Crystal & Space group & Case & Functional & Remark & Result \\
\hline
TaNbW2S4Se4 & #187 & +1.6% (0001) biaxial strain, out-of-plane dimension fixed & WC & - & electronic DOS in a window of about ±0.4 eV centered on the Fermi energy 0.401 states/eV per atom \\
NbWAl10 & #148 & - & rSCAN & - & electronic DOS in a window of about ±0.4 eV centered on the Fermi energy 0.195 states/eV per atom \\
Rh2Ni3Al10 & #123 & +4.5% (001) biaxial strain, out-of-plane dimension fixed & revPBE & - & electronic DOS in a window of about ±0.4 eV centered on the Fermi energy 0.428 states/eV per atom \\
GaB5N5As & P3m1 & - & LAK & - & electronic DOS in a window of about ±0.4 eV centered on the Fermi energy 0.280 states/eV per atom \\
CoPdSi4 & #166 & -3% axial strain in the [0001] direction & rSCAN & doubtful: the average over energy may be far from the value at the Fermi level itself, and can even change the other way & electronic DOS in a window of about ±0.4 eV centered on the Fermi energy 0.203 states/eV per atom \\
VCo2NiSi2 & #31 & - & DFT (r2SCAN) & - & electronic DOS in a window of about ±0.4 eV centered on the Fermi energy 0.917 states/eV per atom \\
TeMo3O12 & #6 & - & DFT (r2SCAN) & doubtful & electronic DOS in a window of about ±0.4 eV centered on the Fermi energy 0.069 states/eV per atom \\
Zn3Al2Ge3N8 & Cmm2 & - & DFT (PBE) & - & electronic DOS in a window of about ±0.4 eV centered on the Fermi energy 0.026 states/eV per atom \\
VTaNb2N4 & #187 & P-6m2 site ordering, fraction of unlike pairs = 9% & DFT-LDA & - & electronic DOS in a window of about ±0.4 eV centered on the Fermi energy 0.180 states/eV per atom \\
ordered Hf0.875Zr0.125N & #187 & under biaxial strain of -1% in the (10-10) plane & DFT (PBEsol) & - & electronic DOS in a window of about ±0.4 eV centered on the Fermi energy 0.229 states/eV per atom; strain energy per atom 4.690 meV per atom; mean in-plane stress σ_∥ (positive = tensile) -6.540 GPa \\
B6NP3Sb2 & P3m1 & - & DFT (r2SCAN) & - & electronic DOS in a window of about ±0.4 eV centered on the Fermi energy 0.047 states/eV per atom \\
Pd3Ni5Si8 & #8 & +1.5% axial strain in the [001] direction & DFT-LDA & - & electronic DOS in a window of about ±0.4 eV centered on the Fermi energy 0.285 states/eV per atom; strain energy per atom 1.467 meV per atom; uniaxial stress (+ tensile, − compressive) 2.113 GPa \\